Crystal & Case & Method & Remark & log10 rate constant (s⁻¹) at 100 °C for M–H → M′–H transfer over the lowest barrier, q = 0 & log10 rate constant (s⁻¹) at 250 °C for M–H → M′–H transfer over the lowest barrier, q = 0 & log10 rate constant (s⁻¹) at 400 °C for M–H → M′–H transfer over the lowest barrier, q = 0 \\
\hline
an O vacancy holding two H in amorphous InGaZnO4 of low density (5.53 g/cm³) & mean over sites & HSE06 + transition-state theory with r²SCAN prefactors & a learned potential made the glass; not checked against measurements & 1.4 & 4.7 & 6.5 \\